Computed values

Within r2SCAN on r2SCAN+rVV10 geometries, a surface Ta atom (bonded to 10 Ta, and to N of the adsorbate; 0.3 Å above the adsorbate-free surface's top heavy atom; one of 4 alike) beside the adsorbed product of the step Hf(NMe2)4 → Hf(NMe2)3* + NMe2* on Ta(110) (clean surface) (θ = 0.81 nm⁻²) (remark: the product may have lower forms) is found to have a Ta Bader charge (ground state) of 0.27 e, a Bader atomic charge q(Ta) in the core-hole final state, hole charge counted of -0.48 e and a range of initial-state Ta 4f7/2 core-level shifts among like atoms (max − min) of 0.20 eV.

the reactant-side complex (gas-phase protolysis, WCl4F + HF → WCl3F2 + HCl) (multiplicity: doublet) was studied in ωB97M-V//ωB97X-D3(BJ) (remark: not checked against measurements; strong spin-orbit coupling is left out), where its H(298 K) − ΣH(free reactants, 298 K) equals -29.4 kJ mol⁻¹.

a bilayer of GaSe-type Ga2SSe (S-Ga-Ga-Se from the bottom) on HfS2 in AbC AbbA stacking (atomic planes listed from the bottom, A/B/C for anions, layers strained to share one in-plane unit cell) was studied in optB86b-vdW (remark: not checked against measurements), where its potential step ΔV (upper minus lower vacuum) equals 258.3 mV, its rigid-layer shear mode frequency equals 16.4 1/cm and its wavenumber of the rigid-layer breathing mode equals 29.5 1/cm.

Interstitial As in 4H-SiC (P63mc) (4H polytype, charge +5) was studied in r²SCAN, where its distance between As and its nearest C neighbour equals 1.90 Å, its As–C stretching force constant for the nearest C atom equals 12.2 eV/Å², its As–C distance (2nd to 4th nearest C atoms) equals 1.92 Å and its radial force constant kr between As and each of the 2nd to 4th closest neighbouring C atoms equals 10.9 eV/Å².

Within RPBE, adsorbed Re cluster of size n = 3 on Rh(111) (not reacted with the substrate) (remark: the same calculation in r2SCAN+rVV10 missed its lab check) is found to have a flat-lying to heaped or upright conversion energy of 1.63 eV.

Within HSE06-D3(BJ) on r2SCAN+rVV10 geometries, a bilayer of PtSSe (Se-Pt-S from the bottom) on H-MoTe2 in AbA CbA stacking (atomic planes listed from the bottom, A/B/C for anions, layers strained to share one in-plane unit cell) (remark: not checked against measurements) is found to have a potential step ΔV (upper minus lower vacuum) of -873.8 mV.

Ru(CO)4* → Ru(CO)3* + CO* on Al/Ru-terminated RuAl(110) was studied in optB88-vdW//rev-vdW-DF2 (remark: the same calculation in rev-vdW-DF2 missed its lab check; a bond is so stretched that an adsorbate may be little more than its pieces; a ligand is bound by another atom than usual; the barrier may be far too high, as the path may not begin at the reactant's lowest pose; it probably has a faster way to split; the saddle is mainly another motion than the bond's breaking; further bonds break past the saddle), where its intrinsic activation energy of the surface step, from the adsorbed reactant equals 0.48 eV.

Within RPBE//rev-vdW-DF2, the reaction cyclo[CH2CH2CH2CH2CH2CH2CH2CH]* → cyclo[CH2CH2CH2CH2CH2CH2CHCH]* + H* on Al/Cu-terminated η2-CuAl(001) (axes b < c < a) is found to have an intrinsic activation energy of the surface step, from the adsorbed reactant of 0.96 eV.

An O atom (bonded to 1 In and 3 Zn; 3.55 Å from the defect) at an O vacancy holding one H (charge +1; as H on metal; the missing O was bonded to 4 Zn; nearest metals Zn at 1.9 Å, Zn at 1.9 Å, Zn at 2.0 Å, Zn at 2.5 Å and Zn at 3.5 Å) in a-InZnO (In:Zn = 1:2) was studied in r²SCAN (remark: not checked against measurements; a learned potential made the glass; without the cell's charged background, about 0.2 eV higher per unit of positive charge; with the core hole its sign may differ), where its initial-state ΔBE(O 1s) vs. the O mean in the defect-free film equals -0.03 eV and its initial-state contribution to the O 1s binding energy shift, referenced to the same atom with no defect present equals 0.09 eV.

Within optB88-vdW//rev-vdW-DF2, the reaction NiH(tmeda)Cl* + H* → Ni(tmeda)Cl* + H2* on Al-terminated Ni2Al3(10-11) (tmeda: tetramethylethylenediamine) (remark: this method puts whole depositions too far uphill) is found to have a reaction energy with each species adsorbed separately of 0.81 eV.

Within DD-RSH-CAM, interstitial Ni in 2H-molybdenum ditelluride (P6_3/mmc) (remark: a lower state may be missing; a further charge may be stable; this method missed its lab check) is found to have a most positive stable charge of 2 e and a q_min (lowest stable charge state) of 0.00 e.

Within r2SCAN+rVV10, acetic acid adsorbed on GaAs(100)-(2×2), ending in As-S pairs (coverage 0.78 per nm², intact) is found to have a surface deformation energy of 0.03 eV, an adsorbate distortion energy of 0.04 eV, an interaction energy (E_int) of the distorted fragments, adsorbate and surface of -0.80 eV and a nonlocal dispersion contribution to the adsorption energy of -0.23 eV.